First-principles data

Task: estimate the PBEsol result for Al2In2PAsSb2 [Fmm2].
Answer: mean atomic volume 27.7 Å³/atom